DFT results

According to r²SCAN+rVV10, a ScOBr/PtTeS heterobilayer has a binding energy between the layers of 11.1 meV/Å^2, an interfacial distance of 3.39 Å and an interlayer dipole step of -0.118 eV.